r2SCAN with HSE06 band edges predicts that a F substitutional on S in shandite-type Co$_{3}$InSnS$_{2}$ (under the most favorable growth conditions for the defect) (remark: further charges may be stable) has a formation energy at the VBM for charge state +1 of 1.40 eV.

r2SCAN+rVV10 with HSE06 band edges predicts that antisite Zn on the Sn sublattice in Zn$_{2}$SnSe$_{4}$ [I$\bar{4}$] (under the most favorable growth conditions for the defect) (remark: further charges may be stable) has a formation energy at the VBM for charge state -1 of 2.26 eV and a formation energy at the VBM for charge state -2 of 3.19 eV.